Simulation summary

r2SCAN+rVV10 predicts that cubic K₈Hg₃CdTe₄ in #221 has a density ρ of 4.61 g/cc and a cohesive energy of the solid of 2.17 eV/atom. DFT-r2SCAN gives B1 ThC a density ρ of 10.51 g/cc, a cohesive energy of the solid of 7.19 eV/atom and a DOS at the Fermi level of 0.395 per eV per atom. Experimentally, it has a density of 10.67 g/cm³ (cubic, theoretical) and a cohesive energy of 7.35 eV per atom (cubic, atomization energy from thermochemical data at 298 K). r2SCAN+rVV10 gives monoclinic Pd₃AuNb₂Te₁₂ in #12 a density ρ of 7.67 g/cc, a decomposition energy ΔEd (compound minus competing phases) of 38 meV atom⁻¹, a cohesive energy of the solid of 3.72 eV/atom and a DOS at the Fermi level of 0.19 per eV per atom. DFT-r2SCAN gives cubic CaYbNi₄ in #216 a density ρ of 8.36 g/cc, a decomposition energy ΔEd (compound minus competing phases) of 13 meV atom⁻¹, a cohesive energy of the solid of 3.99 eV/atom and a DOS at the Fermi level of 1.10 per eV per atom. r2SCAN+U gives monoclinic FeCO₃ in #15 a density ρ of 3.93 g/cc and a decomposition energy ΔEd (compound minus competing phases) of -100 meV atom⁻¹. In experiments on FeCO3 (calcite type, R-3c), the density is 3.96 g/cm³. DFT-r2SCAN gives tetragonal Mn₄RuSiB₂ in #140 a density ρ of 7.12 g/cc, a decomposition energy ΔEd (compound minus competing phases) of 88 meV atom⁻¹, a cohesive energy of the solid of 4.89 eV/atom and a DOS at the Fermi level of 0.49 per eV per atom. DFT-r2SCAN predicts that hexagonal NbWC₂ in #194 has a density ρ of 11.62 g/cc, a cohesive energy of the solid of 7.59 eV/atom and a DOS at the Fermi level of 0.494 per eV per atom. DFT-r2SCAN predicts that monoclinic Sr₂BiScO₆ in #14 has a density ρ of 6.31 g/cc, a decomposition energy ΔEd (compound minus competing phases) of -57 meV atom⁻¹ and a cohesive energy of the solid of 5.37 eV/atom. DFT-r2SCAN gives MgAl2SnN4 in Pc a density ρ of 4.38 g/cc, a decomposition energy ΔEd (compound minus competing phases) of 10 meV atom⁻¹ and a cohesive energy of the solid of 4.97 eV/atom. DFT-r2SCAN gives tetragonal ThPd₅Ga₂ in #139 a density ρ of 11.34 g/cc, a decomposition energy ΔEd (compound minus competing phases) of 28 meV atom⁻¹, a cohesive energy of the solid of 4.79 eV/atom and a DOS at the Fermi level of 0.23 per eV per atom. r2SCAN+rVV10 gives triclinic Tl₂SiSe₃ in #2 a density ρ of 6.53 g/cc, a decomposition energy ΔEd (compound minus competing phases) of -7 meV atom⁻¹ and a cohesive energy of the solid of 3.49 eV/atom. As measured, it has a density of 6.49 g/cm³ (triclinic, X-ray density). DFT-r2SCAN gives cubic Li₂RuAl in #225 a density ρ of 4.71 g/cc, a cohesive energy of the solid of 3.17 eV/atom and a DOS at the Fermi level of 0.51 per eV per atom. r2SCAN+rVV10 gives spinel Y2CdSe4 in Fd-3m a density ρ of 5.05 g/cc, a decomposition energy ΔEd (compound minus competing phases) of 3 meV atom⁻¹ and a cohesive energy of the solid of 4.74 eV/atom. r2SCAN+rVV10 gives rhombohedral K₃Y₂Sc₄Ni₄Bi₅Se₂ in #160 a density ρ of 5.75 g/cc, a cohesive energy of the solid of 4.23 eV/atom and a DOS at the Fermi level of 0.18 per eV per atom. DFT-r2SCAN predicts that monoclinic Ta in #10 (NM calculation) has a density ρ of 16.54 g/cc, a cohesive energy of the solid of 7.90 eV/atom and a DOS at the Fermi level of 1.136 per eV per atom. As measured, Ta (Im-3m) has a density of 16.67 g/cm³ (polycrystal, machined from rod). As measured, Ta (phase not stated) has a cohesive energy of 782.5 kJ/mol (298 K, enthalpy of sublimation at 25 C). r2SCAN+rVV10 gives ZrOSe in P4/nmm a density ρ of 6.92 g/cc and a cohesive energy of the solid of 6.51 eV/atom. DFT-r2SCAN predicts that orthorhombic Sc₅As₂ in #63 has a density ρ of 4.34 g/cc, a decomposition energy ΔEd (compound minus competing phases) of 43 meV atom⁻¹, a cohesive energy of the solid of 4.60 eV/atom and a DOS at the Fermi level of 0.90 per eV per atom. DFT-r2SCAN gives monoclinic Hg₂Ga₂S₅ in #5 a density ρ of 5.48 g/cc, a decomposition energy ΔEd (compound minus competing phases) of 15 meV atom⁻¹ and a cohesive energy of the solid of 2.92 eV/atom. r2SCAN-L predicts that cubic NiCu₁₂Ga₃ in #229 has a density ρ of 8.83 g/cc and a DOS at the Fermi level of 0.38 per eV per atom. DFT-r2SCAN gives trigonal ScZr₂CN₂ in #164 a density ρ of 6.08 g/cc, a decomposition energy ΔEd (compound minus competing phases) of 3 meV atom⁻¹, a cohesive energy of the solid of 7.19 eV/atom and a DOS at the Fermi level of 0.15 per eV per atom. DFT-r2SCAN predicts that Li2Pt3Cu2 in Ibam has a density ρ of 12.33 g/cc, a decomposition energy ΔEd (compound minus competing phases) of 175 meV atom⁻¹, a cohesive energy of the solid of 4.27 eV/atom and a DOS at the Fermi level of 0.45 per eV per atom. r2SCAN+D4 gives HgMoO4 in C2/c a density ρ of 7.35 g/cc and a decomposition energy ΔEd (compound minus competing phases) of -66 meV atom⁻¹. DFT-r2SCAN predicts that monoclinic Ta₂FeOsAl₂ in #11 has a density ρ of 12.34 g/cc, a decomposition energy ΔEd (compound minus competing phases) of 30 meV atom⁻¹, a cohesive energy of the solid of 6.39 eV/atom and a DOS at the Fermi level of 0.54 per eV per atom. r2SCAN+rVV10 predicts that TaTe in P4/nmm has a density ρ of 10.78 g/cc, a decomposition energy ΔEd (compound minus competing phases) of 224 meV atom⁻¹, a cohesive energy of the solid of 5.56 eV/atom and a DOS at the Fermi level of 0.68 per eV per atom. DFT-r2SCAN gives Ir3Pt5P3 in Pmmm a density ρ of 16.71 g/cc, a decomposition energy ΔEd (compound minus competing phases) of 33 meV atom⁻¹, a cohesive energy of the solid of 5.83 eV/atom and a DOS at the Fermi level of 0.35 per eV per atom. r2SCAN+rVV10 gives TlSbO2 in C2/c a density ρ of 7.47 g/cc, a decomposition energy ΔEd (compound minus competing phases) of 10 meV atom⁻¹ and a cohesive energy of the solid of 3.93 eV/atom. r2SCAN+rVV10 gives Rb3NbTeS3 in P1 a density ρ of 3.48 g/cc, a decomposition energy ΔEd (compound minus competing phases) of 28 meV atom⁻¹ and a cohesive energy of the solid of 3.96 eV/atom. DFT-r2SCAN predicts that monoclinic KLa₆Hf₁₀Se₆S₂₀ in #12 has a density ρ of 5.81 g/cc, a decomposition energy ΔEd (compound minus competing phases) of 1 meV atom⁻¹, a cohesive energy of the solid of 5.79 eV/atom and a DOS at the Fermi level of 0.30 per eV per atom. DFT-r2SCAN predicts that orthorhombic Ta₄SbS in #51 has a density ρ of 11.80 g/cc, a decomposition energy ΔEd (compound minus competing phases) of 51 meV atom⁻¹, a cohesive energy of the solid of 6.64 eV/atom and a DOS at the Fermi level of 0.41 per eV per atom. DFT-r2SCAN gives tetragonal CaHfO₃ in #105 a density ρ of 6.89 g/cc, a decomposition energy ΔEd (compound minus competing phases) of 26 meV atom⁻¹ and a cohesive energy of the solid of 7.02 eV/atom. DFT-r2SCAN gives monoclinic SrTe₂O₇ in #13 a density ρ of 5.50 g/cc, a decomposition energy ΔEd (compound minus competing phases) of 48 meV atom⁻¹ and a cohesive energy of the solid of 4.12 eV/atom. DFT-r2SCAN gives monoclinic Be₂AlSi₂N₅ in #4 a density ρ of 3.25 g/cc, a decomposition energy ΔEd (compound minus competing phases) of 37 meV atom⁻¹ and a cohesive energy of the solid of 5.86 eV/atom.